As1 Rb3 (No. 225) by PBEsol (remark: without LO-TO splitting) => highest Γ-point phonon frequency 90 cm⁻¹
Cl1 O1 Yb1 (No. 166), at 4 GPa by rVV10 (remark: without LO-TO splitting) => highest Γ-point phonon frequency 450 cm⁻¹
orthorhombic PtSi (Pnma), -2% uniaxial strain along [001] by MACE-MPA-0 (machine-learned potential) (remark: without LO-TO splitting) => highest Γ-point phonon frequency 380 cm⁻¹
Sr2ScSbO6 (I4/m) by r2SCAN (remark: without LO-TO splitting) => highest Γ-point phonon frequency 788 cm⁻¹
In4 N2 P1 Sb1 (No. 115) by MACE-MPA-0 (machine-learned potential) (remark: without LO-TO splitting) => highest Γ-point phonon frequency 413 cm⁻¹
In3Al3Sb2As4 (P3m1), -2% biaxial strain in the (11-20) plane by PBEsol (remark: without LO-TO splitting) => highest Γ-point phonon frequency 373 cm⁻¹
IrAl2 (P-62m) by PBEsol (remark: without LO-TO splitting) => highest Γ-point phonon frequency 436 cm⁻¹
Au3 Ba2 Ga1 (No. 25) by r2SCAN (remark: without LO-TO splitting) => highest Γ-point phonon frequency 174 cm⁻¹
Lu10CuAu (I4/mmm), +1.2% uniaxial strain along [001] by PET-OMAD-S (machine-learned potential) (remark: without LO-TO splitting) => highest Γ-point phonon frequency 112 cm⁻¹
MgHfFe4 (F-43m) by PET-OMat-S (machine-learned potential) (remark: without LO-TO splitting) => highest Γ-point phonon frequency 332 cm⁻¹
As1 Ba1 Ru1 (No. 129) by PBEsol (remark: without LO-TO splitting) => highest Γ-point phonon frequency 269 cm⁻¹
Pb1 Si1 Sn2 (No. 156), at 4.5 GPa by PET-MAD-S 1.6 (machine-learned potential) (remark: without LO-TO splitting) => highest Γ-point phonon frequency 463 cm⁻¹
Br4 Cs2 In1 Na1 (No. 10), on the lattice of Cs2NaInI4 by r2SCAN (remark: without LO-TO splitting) => highest Γ-point phonon frequency 90 cm⁻¹
Au1 Co1 Pd2 (No. 123) by EAM (force field) (remark: without LO-TO splitting) => highest Γ-point phonon frequency 237 cm⁻¹
Cs3 S2 Se2 Ta1 (No. 42), -1% biaxial strain in the (001) plane by HSE06 (remark: without LO-TO splitting) => highest Γ-point phonon frequency 437 cm⁻¹
L12 Pt3Ag (No. 221), +1% uniaxial strain along [110] by PET-OMat-S (machine-learned potential) (remark: without LO-TO splitting) => highest Γ-point phonon frequency 186 cm⁻¹
N2 Si1 Sr1 (No. 122) by PBEsol (remark: without LO-TO splitting) => highest Γ-point phonon frequency 915 cm⁻¹
Cu2Al (I4/mmm) by vdW-DF3-opt2 (remark: without LO-TO splitting) => highest Γ-point phonon frequency 295 cm⁻¹
Al1 Mg1 Ni1 Pt1 (No. 216) by PBEsol (remark: without LO-TO splitting) => highest Γ-point phonon frequency 338 cm⁻¹
Eu4 Pt1 (No. 10) by PBEsol (remark: without LO-TO splitting) => highest Γ-point phonon frequency 125 cm⁻¹
Au8 Cr1 (No. 139) by MACE-MPA-0 (machine-learned potential) (remark: without LO-TO splitting) => highest Γ-point phonon frequency 163 cm⁻¹
Ga5 Mg1 (No. 189) by r2SCAN (remark: without LO-TO splitting) => highest Γ-point phonon frequency 215 cm⁻¹
Ag1 Al1 Sn1 Te4 (No. 82) by MACE-MPA-0 (machine-learned potential) (remark: without LO-TO splitting) => highest Γ-point phonon frequency 281 cm⁻¹
La1 O8 Sc1 Ta2 (No. 5), -1% biaxial strain in the (100) plane by r2SCAN (remark: without LO-TO splitting) => highest Γ-point phonon frequency 812 cm⁻¹